reaction Ni(iPr-dad)2* → Ni(CH3CH(CH2)NCHCHNCH(CH3)CH3)(iPr-dad)* + H* on Ni-terminated δ-Ni2Si(100) (axes b < a < c), iPr-dad: 1,4-diisopropyl-1,4-diazabutadiene
functional: RPBE//rev-vdW-DF2
remark: the barrier may be too low, as DFT didn't follow the whole path; the reactant is unbound in this method, so this means little
activation energy from the adsorbed reactant: 0.89 eV

low-density amorphous InGaZnO₄ (4.75 g/cm³), O atom (bonded to 1 Ga and 2 Zn at 1.78 to 2.01 Å), defect-free quenched configuration #6
functional: HSE06 on r2SCAN geometries
remark: such values missed their lab check; a learned potential made the glass
¹⁷O quadrupolar coupling constant C_Q: 5.00 MHz

rutile TiO2 with 1 Ga for Ti and 1 Ta for Ti in 8 formula units, lowest arrangement found, stress-free, space group Cm
functional: DD-PBE0 on r2SCAN+rVV10 geometries
remark: not checked against measurements
calculated band gap: 3.34 eV

bare Ru(0001), reaction benzaldehyde → C7H5O* + H* (by C-H scission), 1.01 nm² cell, gas at 10 Pa
functional: transition-state theory on optB88-vdW//r2SCAN+rVV10
remark: r2SCAN+rVV10 missed its lab check on sticking probabilities
Arrhenius activation energy of the surface reaction starting from the adsorbed state at 250 °C: 0.44 eV
log10 of the rate constant from the adsorbed state in s⁻¹ at 250 °C: 8.8
log10(k_−1/s⁻¹) for the reverse step at 250 °C: 8.1
decadic logarithm of the reaction probability per incident molecule at 250 °C: 0.0

clean NiSi(010) (Pnma setting, b the shortest axis), surface Si atom (bonded to 4 Ni and Si, and to Cl of the adsorbate; 0.1 Å above the adsorbate-free surface's top heavy atom) beside reacted BCl3 (split into BCl2 (on Ni and Si) and Cl (on Si)), θ = 0.89 nm⁻²
functional: RPBE ΔSCF on r2SCAN+rVV10 geometries
remark: its lab check passed, but had no case like this; the thin slab distorts; the surface is metastable, as it has a lower form; other products may be lower
Fermi-referenced Si 2p3/2 XPS binding energy calibrated to a single measured peak: 99.85 eV
Si 2p3/2 binding energy shift relative to the substrate peak: 0.17 eV

first transition state for Ge-Si bond cleavage by F⁻ in the SiGe cluster model Ge(SiH₃)F₂-SiH₃ in water, 3 further explicit waters, etchant at 1 mol/L, associative path; at this point: Ge-F forms
functional: ωB97M-V/SMD//B3LYP-D4
Wiberg index of the scissile Ge–Si bond to the leaving group: 0.94
IAO partial charge of the central Ge: 0.93 e
leaving-silicon IAO charge: 0.46 e

one N atom replacing one O atom in amorphous In-Ga-Zn oxide (In:Ga:Zn atomic ratio 2:1:1), at an O site with original Zn–O bonds of 1.91 and 1.95 Å and In–O bonds of 2.18 and 2.28 Å
functional: r²SCAN
remark: a learned potential made the glass; not checked against measurements, and a related check on crystals missed; a single hole may be bound too weakly; one site in one model
effective correlation energy U: 0.53 eV

gas-phase dissociation SiH2(NMe3)⁺ → SiH(NMe3) + H⁺
functional: ωB97M-V//ωB97X-D3(BJ)
remark: not checked against measurements
dissociation energy (T = 0 K): 10.18 eV

Si dangling bond (backed by two O and one Ge) near the interface of SiO2 on Ge(001), 1.1 Å into the amorphous SiO2 from interface 2, total charge 0, reaction: Si• + HF → Si-F + H
functional: LC-ωPBE
remark: one path at one site in one model; the released atom ends up bonded, not free; not checked against measurements
Ea,fwd: 0.41 eV

α-quartz SiO2 (P3221), Al on Si's site next to N on O's site, charge 0, spin 1, about C1 symmetry, nucleus: O with 2 Si at 1.59 to 1.63 Å, 2.72 Å from the atom with the most spin
functional: HSE06
smallest-magnitude principal value of the ¹⁷O hyperfine tensor: -1.35 MHz
¹⁷O HFC principal value Aii (second largest in magnitude): -1.85 MHz
¹⁷O A-tensor eigenvalue of largest magnitude: -4.75 MHz
core spin-polarisation contribution to A_iso(¹⁷O): 0.86 MHz

amorphous mixed oxide of indium, gallium and zinc in the atomic proportions 1:3:2, In atom (neighbours O at 2.11, 2.14, 2.14, 2.16 and 2.35 Å; nearest metal Ga at 2.97 Å; 2.27 Å from the defect) at an O vacancy (charge +2; the missing O was bonded to 1 In, 1 Ga and 1 Zn; nearest metals Zn at 1.7 Å, Ga at 2.0 Å, In at 2.3 Å, Ga at 2.6 Å and Ga at 2.8 Å)
functional: LAK on r2SCAN geometries
remark: such values missed their lab check, which had only other elements; a learned potential made the glass
¹¹⁵In NMR quadrupolar coupling parameter C_Q: 142 MHz
asymmetry parameter of the nuclear quadrupole interaction: 0.81

phosphosilicate glass with one P to eight Si (modelled as Si32P4O74), one Ar atom, at one cell's bottleneck, in a ring of 11 Si, 1 P and 12 O atoms, centred 2.11 Å from the nearest atom of the undisturbed glass, closest contact Ar to O 2.59 Å, at the transition state
functional: r2SCAN+rVV10
remark: the glass is a bond-switching model
rigid-host harmonic ω_max of the guest: 230 cm-1
2nd highest harmonic normal-mode frequency of the gas species with the glass network fixed: 130 cm-1

wurtzite GaN, substitutional Hg impurity at the Ga site, q = -1
functional: r2SCAN + T-matrix
remark: not checked against measurements; the defect's scattering is probably a little low; a weak resonance can come from the cell's size
ν_res for phonon scattering: 2.0 THz

oxygen vacancy (V_O) in the vicinity of the Si₂N₂O/Si(001) interface, d = 0.5 Å from interface 2 into a-Si₂N₂O, local coordination 2 × Si
functional: HISS
remark: one site in one model; shallow levels aren't counted
charge state stable for all Fermi levels in the Si band gap: 0.00 e

Si(110), with one H on each top Si atom, after adsorbing 1.6 HCl per nm², reaction HCl(g) → HCl(surface, split or whole), 1.25 nm² cell
functional: rev-vdW-DF2//r2SCAN+rVV10
remark: r2SCAN+rVV10 missed its lab check on metals; a rebuilt layer, which a real surface needn't reach
ΔEr averaged over coverage from 0 to this value: -0.62 eV
average reaction energy from 0.8 per nm² to this coverage: -0.80 eV

amorphous In-Zn oxide (In:Zn = 1:1), O atom (neighbours Zn at 1.91 Å (which has 4 O), In at 2.15 Å (5 O), In at 2.19 Å (6 O), In at 2.20 Å (6 O)), defect-free, quenched sample 3, 1 eV broadening, energy scale calibrated to ZnO's measured peak
functional: LAK with a full core hole on r2SCAN geometries
remark: not checked against measurements; a learned potential made the glass
maximum cross-section σ_max of the 1st of 2 O K-edge absorption peaks: 0.97 Mb
O K-edge XANES peak height (absolute cross section, 2nd of 2 peaks): 0.87 Mb

formation of Mo(HCOO)(OH)I₂ from MoO₂I₂ and HCHO via gas-phase addition
functional: ωB97X-D3(BJ)
S(products) − S(reactants) at 298 K and 1 bar: -143.8 J/(mol K)
zero-point energy correction to the reaction enthalpy: 10.7 kJ mol⁻¹

gaseous TiCl3(NH2)⁺, doublet, cation of: amidotrichlorotitanium
functional: ωB97X-D3(BJ)
Ti Hirshfeld charge: 0.56 e
net charge on each Cl atom from Hirshfeld population analysis: 0.01 e
Hirshfeld fragment charge of the amide (NH2) ligand: 0.41 e
Hirshfeld atomic spin population of titanium: 0.00
minimum Hirshfeld spin population on any Cl atom: 0.01
maximum Hirshfeld Nα − Nβ on one Cl atom: 0.06

gaseous (1,3-cyclohexadiene)(methylcyclopentadienyl)iridium (Ir(MeCp)(chd)), C atom (bonded to 3 C and Ir), isolated-molecule calculation
functional: r2SCAN+rVV10
minimum C–C bond length: 1.43 Å
maximum C–C bond length: 1.49 Å
internuclear distance of the carbon-iridium bond: 2.21 Å

clean NiAl(110) surface, C atom (bonded to 2 C and N) of intact adsorbed aniline, θ = 1.08 nm⁻²
functional: RPBE ΔSCF on r2SCAN+rVV10 geometries
remark: not checked against measurements
core-level C 1s binding-energy shift (relative to C bonded to N and 2 C in gaseous aniline, after adding the adsorbate-free surface's work function): -0.81 eV

gaseous tetrachlorooxomolybdenum (MoOCl4), O atom (bonded to Mo), isolated-molecule calculation
functional: RPBE ΔSCF on r2SCAN+rVV10 geometries
remark: its lab check passed, but lacked some of these elements
vacuum-referenced O 1s core-level binding energy calibrated against one experimental peak: 538.92 eV
ΔEB(O 1s) relative to O bound to 2 H in H₂O(g): -0.98 eV

monoclinic ZrO2 (P21/c), Ti on Zr's site, charge +1, spin 1/2, about C1 symmetry, nucleus: O with 3 Zr at 2.03 to 2.21 Å, 2.78 Å from the atom with the most spin
functional: HSE06
remark: a lower, rearranged state exists
smallest-magnitude principal value of the ¹⁷O hyperfine tensor: -0.10 MHz
¹⁷O HFC principal value Aii (second largest in magnitude): -0.49 MHz
¹⁷O A-tensor eigenvalue of largest magnitude: -19.4 MHz
core spin-polarisation contribution to A_iso(¹⁷O): 5.30 MHz

EtSH adsorbed on fluorinated bixbyite Y2O3(111), with 3.1 bridging F per nm², coverage 0.52 per nm², reacted: split into C2H5S (on Y) and H (on O), 1 S-H bond opened
functional: ωB97M-V//r2SCAN+rVV10
remark: not checked against measurements; other products may be lower
reactive chemisorption energy, gas-phase reference (negative = exothermic): -1.97 eV

L21 Ni₂TiIn, at the r2SCAN equilibrium geometry
functional: r²SCAN
remark: the lattice has imaginary phonons at 295 K in one or more functionals
ρ₀ × λ, isotropic constant electron mean free path: 10.3 ×10⁻¹⁶ Ω m²

adsorbed Si monomer on the clean (0001) surface of beta-Si₃N₄
functional: HSE06+D3(BJ)//r2SCAN+rVV10
remark: not checked against measurements; the adatom is metastable, as it's lower once it enters or rearranges the surface; the surface is metastable, as it has a lower form
Eb of the adatom relative to the free atom (negative = bound): -4.926 eV

RuAl (No. 221), Al vacancy at the antiphase boundary on (110), displacement vector 1/2[11̄1], after lateral displacement from the ideal structure
functional: PBEsol on r2SCAN geometries
remark: not checked against measurements; the reference site may not be converged
segregation energy at the site closest to the fault plane (negative = bound): -0.997 eV

4H-SiC, substitutional Mg impurity at the Si site, 4H polytype, charge +1, spin 3/2, on the quasi-cubic site of Si, about C3v symmetry, nucleus: Si with 4 C at 1.88 to 1.89 Å, 2.93 Å from the atom with the most spin
functional: DD-PBE0 on HSE06 geometries
site spin magnetisation (Voronoi-cell integration): -0.003 electrons

bare Co(0001) surface, (benzene)(1,3-cyclohexadiene)ruthenium adsorbed, 0.84 nm² surface unit cell
functional: r2SCAN+rVV10
remark: crowded by its periodic images; the adsorbed molecule has a nearly broken bond
adsorption energy of the intact molecule, negative when bound: -2.34 eV

rutile SnO₂ (No. 136), substitutional In impurity at the Sn site, -1 charge state, excluding phonon scattering by free carriers, isotropic average
functional: r2SCAN + T-matrix and Boltzmann transport
remark: this method missed its lab check on dopants that give free carriers; the defect's scattering is probably a little low
κph (T = 300 K, n_def = 1 × 10¹⁷ cm⁻³): 47.1 W/mK
phonon thermal conductivity at 300 K and a defect density of 1 × 10¹⁸ cm⁻³: 47.1 W/mK
phonon contribution to the thermal conductivity at 300 K with 1 × 10¹⁹ defects per cm³: 46.8 W/mK
lattice heat conductivity for 1 × 10²⁰ defects per cubic centimetre at 300 K: 44.1 W/mK
κL at 300 K with 1 × 10²¹ defects/cm³: 32.0 W/mK

gaseous GaH2(NH2)⁻, doublet, anion of: amidodihydridogallium
functional: ωB97X-D3(BJ)
remark: the ion is at best metastable
Ga Hirshfeld charge: -0.19 e
Hirshfeld partial charge of each terminal H ligand at the Ga center: -0.22 e
Hirshfeld fragment charge of the amide (NH2) ligand: -0.37 e
Hirshfeld atomic spin population of gallium: 0.78
Hirshfeld spin population of each monatomic H ligand on the central Ga: 0.06
Hirshfeld-integrated spin density on the amide (NH2) ligand: 0.10

gaseous Mo(C2H4)(CO)4, name: tetracarbonyl(ethylene)molybdenum
functional: ωB97X-D3(BJ)
Mo Hirshfeld charge: 0.31 e
net charge on the bound ethylene molecule from Hirshfeld population analysis: -0.01 e
min. signed Hirshfeld charge on one CO ligand: -0.14 e
maximum Hirshfeld partial charge among the CO ligands: -0.04 e

two-atom system of uncharged He and Te in free space, state: lowest found, energy reference: free atoms
functional: scalar-relativistic Hartree-Fock
remark: not checked against measurements
interaction energy at a separation of 0.8 Å: 59.62 eV
interaction energy at a separation of 0.9 Å: 37.41 eV
interaction energy at a separation of 1 Å: 23.69 eV
interaction energy at a separation of 1.1 Å: 15.26 eV
interaction energy at a separation of 1.2 Å: 10.10 eV
interaction energy at a separation of 1.3 Å: 6.941 eV